Calculated properties

a V3TaC(103) slab in Pnma was studied in r2SCAN, where its E_vac − EF equals 4.22 eV.